orthorhombic Y$_{2}$RhCuAl$_{4}$ [Amm2, #38]
functional: r2SCAN
average Bader volume of Y: 16.1 Å3
average Bader volume of Rh: 33.4 Å3
average Bader volume of Cu: 25.4 Å3
average Bader volume of Al: 14.3 Å3